Calculated properties

Fe$_{3}$VHf$_{2}$ [R$\bar{3}$m] by r2SCAN + spin-orbit coupling => orbital moments (spins along c, V) -0.075 μB, orbital moments (spins along c, Fe) 0.045 μB, orbital moments (spins along a, Hf) -0.024 μB
Mn$_{2}$YPN [Cmcm] by r2SCAN + spin-orbit coupling => orbital moments (spins along a, Mn) 0.007 μB, orbital moments (spins along b, Mn) 0.014 μB